Calculated properties

With RPBE//rev-vdW-DF2, we obtain for the TiF4/SiHCl3 process 10 TiF4 (gas) + 12 SiHCl3 (gas) -> TiSi2 (solid) + 9 TiCl4 (gas) + 10 SiF4 (gas) + 6 H2 (gas) (remark: this method missed its lab check, putting depositions too far uphill) an electronic reaction energy of -7.31 eV, a reaction free energy with each gas at 1 bar (200 °C) of -7.57 eV, a reaction free energy with each gas at 1 bar (300 °C) of -7.61 eV and a reaction free energy with each gas at 1 bar (400 °C) of -7.68 eV.
Calculations on the reaction Ni(iPr-dad)2(g) + 1/2 [AlCl3]2(g) + 3/2 H2(g) → NiAl(s) + 2 iPr-dad(g) + 3 HCl(g) (iPr-dad: 1,4-diisopropyl-1,4-diazabutadiene) with optB88-vdW//rev-vdW-DF2 (remark: this method missed its lab check, putting depositions too far uphill) yield an electronic reaction energy of 3.58 eV, a reaction free energy with each gas at 1 bar (200 °C) of 1.70 eV, a reaction free energy with each gas at 1 bar (300 °C) of 1.33 eV and a reaction free energy with each gas at 1 bar (400 °C) of 0.96 eV.
Calculations on the reaction Rh(hfac)(CO)2(g) + 3/8 Al(CH3)3(g) → Rh(s) + 3/8 Al(hfac)(CH3)2(g) + 1/2 Hhfac(g) + 3/8 CH2CF2(g) + 9/4 CO(g) (Hhfac: hexafluoroacetylacetone (enol), hfac: hexafluoroacetylacetonate) with r²SCAN+rVV10//rev-vdW-DF2 (remark: this method missed its lab check, putting depositions too far uphill) yield an electronic reaction energy of 1.21 eV, a reaction free energy with each gas at 1 bar (200 °C) of -0.40 eV, a reaction free energy with each gas at 1 bar (300 °C) of -0.71 eV and a reaction free energy with each gas at 1 bar (400 °C) of -1.02 eV.
Calculations on the reaction NiCl2(g) + SiH(CH3)3(g) → Ni(s) + SiCl(CH3)3(g) + HCl(g) with optB88-vdW//rev-vdW-DF2 (remark: this method missed its lab check, putting depositions too far uphill) yield an electronic reaction energy of -2.33 eV, a reaction free energy with each gas at 1 bar (200 °C) of -2.12 eV, a reaction free energy with each gas at 1 bar (300 °C) of -2.08 eV and a reaction free energy with each gas at 1 bar (400 °C) of -2.03 eV.
With RPBE//rev-vdW-DF2, we obtain for the reaction TiCl4(g) + 7/4 N2H4(g) → TiN(s) + 3/4 N2(g) + 4 HCl(g) + NH3(g) (remark: this method missed its lab check, putting depositions too far uphill) an electronic reaction energy of 0.12 eV, a reaction free energy with each gas at 1 bar (200 °C) of -2.20 eV, a reaction free energy with each gas at 1 bar (300 °C) of -2.58 eV and a reaction free energy with each gas at 1 bar (400 °C) of -2.96 eV.
With RPBE//rev-vdW-DF2, we obtain for Ni(CH2CHCH2)2(g) + 4 SiH2I2(g) → NiSi2(s) + 2 SiI4(g) + 2 CH3CHCH2(g) + 3 H2(g) (remark: this method missed its lab check, putting depositions too far uphill) an electronic reaction energy of -2.38 eV, a reaction free energy with each gas at 1 bar (200 °C) of -3.16 eV, a reaction free energy with each gas at 1 bar (300 °C) of -3.33 eV and a reaction free energy with each gas at 1 bar (400 °C) of -3.51 eV.
With rev-vdW-DF2, we obtain for the reaction 1/2 [Cu(Me-amd)]2(g) → Cu(s) + 1/2 HMe-amd(g) + 1/2 CH3CHNCH3(g) + 1/2 HCN(g) (HMe-amd: N,N'-dimethylacetamidine, Me-amd: N,N'-dimethylacetamidinate) (remark: this method missed its lab check, putting depositions too far uphill) an electronic reaction energy of 0.37 eV, a reaction free energy with each gas at 1 bar (200 °C) of -0.55 eV, a reaction free energy with each gas at 1 bar (300 °C) of -0.72 eV and a reaction free energy with each gas at 1 bar (400 °C) of -0.90 eV.
Calculations on the reaction PtF6(g) + 1/2 B2H6(g) → Pt(s) + BF3(g) + 3 HF(g) with rev-vdW-DF2 (remark: this method missed its lab check, putting depositions too far uphill) yield an electronic reaction energy of -11.71 eV, a reaction free energy with each gas at 1 bar (200 °C) of -13.27 eV, a reaction free energy with each gas at 1 bar (300 °C) of -13.60 eV and a reaction free energy with each gas at 1 bar (400 °C) of -13.94 eV.
Calculations on the reaction 32/5 Ti5Si3(s) + TiCpCl3(g) → 24/5 Ti5Si4(s) + 3/2 TiCl2(s) + 5/2 TiH2(s) + 5 TiC(s) with r²SCAN+rVV10//rev-vdW-DF2 (remark: this method missed its lab check, putting depositions too far uphill) yield an electronic reaction energy of -9.93 eV, a reaction free energy with each gas at 1 bar (200 °C) of -8.68 eV, a reaction free energy with each gas at 1 bar (300 °C) of -8.33 eV and a reaction free energy with each gas at 1 bar (400 °C) of -7.98 eV.
Calculations on the net process consuming one WBr5(g) and 5/3 Al(CH3)3(g) and releasing 5/3 AlBr3(g) and 5/2 C2H6(g) per atom of solid W deposited with RPBE//rev-vdW-DF2 (remark: this method missed its lab check, putting depositions too far uphill) yield an electronic reaction energy of -5.55 eV, a reaction free energy with each gas at 1 bar (200 °C) of -5.79 eV, a reaction free energy with each gas at 1 bar (300 °C) of -5.87 eV and a reaction free energy with each gas at 1 bar (400 °C) of -5.94 eV.
Calculations on the reaction Zr(CH3O)(MeCp)2(CH3)(g) + 3 Al(CH3)3(g) → ZrAl3(s) + 11/3 cyclo[C(CH2)CHCHCHCH](g) + CO(g) + 25/2 H2(g) with r²SCAN+rVV10//rev-vdW-DF2 (remark: this method missed its lab check, putting depositions too far uphill) yield an electronic reaction energy of 14.10 eV, a reaction free energy with each gas at 1 bar (200 °C) of 5.08 eV, a reaction free energy with each gas at 1 bar (300 °C) of 3.67 eV and a reaction free energy with each gas at 1 bar (400 °C) of 2.24 eV.
With rev-vdW-DF2, we obtain for the reaction Ir(CH2CHCH2)3(g) → Ir(s) + 2 CH2CCH2(g) + 3/2 C2H2(g) + 2 H2(g) (remark: this method missed its lab check, putting depositions too far uphill) an electronic reaction energy of 5.41 eV, a reaction free energy with each gas at 1 bar (200 °C) of 1.40 eV, a reaction free energy with each gas at 1 bar (300 °C) of 0.71 eV and a reaction free energy with each gas at 1 bar (400 °C) of 0.01 eV.
With optB88-vdW//rev-vdW-DF2, we obtain for the reaction HfF4(g) + 3/2 (CH3)3CNH2(g) → HfN(s) + CH3C(CH2)CH3(g) + 1/2 CH3C(CH3)NH(g) + 1/4 C2H4(g) + 4 HF(g) (remark: this method missed its lab check, putting depositions too far uphill) an electronic reaction energy of 5.24 eV, a reaction free energy with each gas at 1 bar (200 °C) of 2.83 eV, a reaction free energy with each gas at 1 bar (300 °C) of 2.39 eV and a reaction free energy with each gas at 1 bar (400 °C) of 1.95 eV.
Calculations on the reaction MoF5(g) + 13 SiHCl3(g) → MoSi2(s) + 27/4 SiCl4(g) + 4 SiCl3F(g) + 1/4 SiF4(g) + 13/2 H2(g) with rev-vdW-DF2 (remark: this method missed its lab check, putting depositions too far uphill) yield an electronic reaction energy of -6.88 eV, a reaction free energy with each gas at 1 bar (200 °C) of -7.87 eV, a reaction free energy with each gas at 1 bar (300 °C) of -8.02 eV and a reaction free energy with each gas at 1 bar (400 °C) of -8.19 eV.
Calculations on the reaction Ru(CO)4(g) + Al(CH3)3(g) → RuAl(s) + 3/2 C2H6(g) + 4 CO(g) with RPBE//rev-vdW-DF2 (remark: this method missed its lab check, putting depositions too far uphill) yield an electronic reaction energy of -0.11 eV, a reaction free energy with each gas at 1 bar (200 °C) of -2.05 eV, a reaction free energy with each gas at 1 bar (300 °C) of -2.44 eV and a reaction free energy with each gas at 1 bar (400 °C) of -2.81 eV.
Calculations on the reaction 23 Mo2N(s) + Mo(C6H6)2(g) → 12 Mo2C(s) + 23 MoN(s) + 6 H2(g) with optB88-vdW//rev-vdW-DF2 (remark: this method missed its lab check, putting depositions too far uphill) yield an electronic reaction energy of -8.41 eV, a reaction free energy with each gas at 1 bar (200 °C) of -11.26 eV, a reaction free energy with each gas at 1 bar (300 °C) of -11.56 eV and a reaction free energy with each gas at 1 bar (400 °C) of -11.85 eV.